Computed values

| Compound | System | Functional | Remark | Quadrupole coupling C_Q of ⁶⁷Zn [MHz] | Field-gradient asymmetry η |
|---|---|---|---|---|---|
| low-density non-crystalline InGaZnO4 (mass density 5.53 g/cm³) | Zn atom (with a share of the trapped electrons; neighbours O at 1.95, 1.99 and 2.11 Å; nearest metal Zn at 2.52 Å; 2.46 Å from the defect) at an O vacancy holding one H (charge -1; as H on metal; the missing O was bonded to 1 Ga and 3 Zn; nearest metals Zn at 2.0 Å, Ga at 2.2 Å, Zn at 2.5 Å, Zn at 2.5 Å and Zn at 2.7 Å) | HSE06 on r2SCAN geometries | such values missed their lab check; a learned potential made the glass; it may ionize in a larger cell; metals trap two of the electrons, and in HSE06 such forms are almost never as stable as charge +1 | 32.0 | 0.36 |